| Compound | Space group | Case | Functional | Remark | Result |
|---|---|---|---|---|---|
| Al3PAs2 | P6_3mc | -2% uniaxial strain along [1-100] | GFN1-xTB (tight binding) | - | strain energy 2.300 meV/atom; σ (uniaxial, tension positive) -1.686 GPa |
| TaRu5Si4 | P4/mmm | +1.5% biaxial strain in the (110) plane, other dimensions held | GGA-PBEsol | doubtful | strain energy 10.92 meV/atom |
| orthorhombic zirconium molybdate | - | +1.6% biaxial strain in the (001) plane | GGA-PBEsol | - | strain energy 3.029 meV/atom; average of the two in-plane principal stresses (tension taken as positive) 1.583 GPa |
| AgZn2GaSe4 | I-42m | +1.2% uniaxial strain along [110] | PET-OMat-S+D3(BJ) (machine-learned potential) | - | strain energy 0.643 meV/atom; σ (uniaxial, tension positive) 0.744 GPa |
| Ca2Hf3O8 | C2/m | +1.5% shear strain between [100] and [010] | LDA | - | strain energy 0.328 meV/atom; shear stress σ_s 0.531 GPa |
| tetragonal PbTiO3 | P4mm | +2% biaxial strain in the (100) plane | GGA-PBEsol | - | strain energy 4.313 meV/atom; average of the two in-plane principal stresses (tension taken as positive) 2.586 GPa |
| ZnSnP2 (zinc tin phosphide) | P-4m2 | -2% biaxial strain in the (001) plane | vdW-DF3-opt1 | - | strain energy 6.545 meV/atom; average of the two in-plane principal stresses (tension taken as positive) -2.373 GPa |
| In2PAs | P3m1 | +1.2% biaxial strain in the (0001) plane | SevenNet-0 (machine-learned potential) | - | strain energy 2.216 meV/atom; average of the two in-plane principal stresses (tension taken as positive) 1.015 GPa |